Computed values

crystal  space group  system  theory  IP [eV]  experimental value
sodium telluride (Na₂Te)  -  (110)-cut slab, approximately 8 Å thick  r²SCAN  4.76  -
galena (lead sulfide)  -  (0 0 1) slab, t_film = 14.8 Å  PBE  4.21  PbS (Fm-3m): ionisation energy 5 eV (photoemission threshold)
CdPbO2  P21/m  (010) surface, 6.0 Å film  PBE  4.93  -
alpha-SnS  Pnma  (010) surface, 6.0 Å film  PBE  5.15  SnS (Pnma): ionisation energy 4.71 eV (single crystal, 300 K, XPS)